* low-cristobalite SiO₂(101) (single-silanol coverage: 4.9 nm⁻²), band of the Mo-C stretch of CH2 bonded to C and Mo (one mode per cell) at the reacting site after the step O-MoCl4* + AlEt3 → O-MoEtCl3* + AlEt2Cl (earlier: MoCl5 binds at O-H and loses Cl as HCl), 1.6 nm² supercell: r2SCAN+rVV10 (remark: such values missed their lab check in r2SCAN+rVV10; the product may have lower forms) harmonic wavenumber 532 cm-1, harmonic wavenumber with D in place of H 482 cm-1